When C44H26 in P-1, No. 2 is calculated with r²SCAN+rVV10, the linear pressure coefficient of Eg is -155 meV/GPa, the calculated derivative of the band gap with respect to ln V is 1.96 eV, the calculated logarithmic volume derivative of the minimum direct bandgap is 2.06 eV and the bulk modulus (K) is 12.6 GPa.
We ran r²SCAN+U on CsMnNpCl6 in Imma, No. 74 and found that its average Bader charge of Cs is 0.92 e, its average Bader charge of Mn is 1.47 e, its average Bader charge of Np is 2.13 e and its average Bader charge of Cl is -0.75 e.
We ran r2SCAN on Sr2Pd5Cu2Bi in P4/mbm, No. 127 and found that its Re(ε) at 633 nm is 0.38 and its imaginary part of the dielectric function at 633 nm is 23.
When Sr2MnHfS5 in Cmc2_1, No. 36 is calculated with r2SCAN, the minimum Mn–S interatomic distance is 2.32 Å, the minimum Hf–S interatomic distance is 2.48 Å and the minimum Sr–S interatomic distance is 2.93 Å.